DFT results

We ran TASK on an N dangling bond (backed by two Si) with Se in place of the N near the interface of Si3N4 on the polar faces of GaN (5.4 Å into the amorphous Si3N4 from interface 1, the Ga face, (0001), of GaN against Si3N4) (remark: one site in one model; the defect moves or rebonds away from this site; the same calculation in HSE06 missed its lab check) and found that its +2/0 CTL relative to the GaN VBM is 0.99 eV.
When the V_O + 2H defect close to the Al₂O₃/GaN(0001) interface (Ga-face (0001) GaN/a-Al₂O₃ interface 1, 1.1 Å into the Al₂O₃) is calculated with HISS (remark: one site in one model; a metastable level in HSE06; the passivant doesn't stay bonded at the defect; the same calculation in HSE06 missed its lab check), the +3/+2 CTL relative to the GaN VBM is 0.18 eV.
We ran r²SCAN on V_O + N near the SiO₂/GaN(11̄00) interface (at a depth of 0.7 Å in amorphous SiO₂ from interface 1) (remark: one site in one model; includes a wider rearrangement of the stack; the same calculation in HSE06 missed its lab check) and found that its 0/-1 CTL relative to the GaN VBM is 1.11 eV.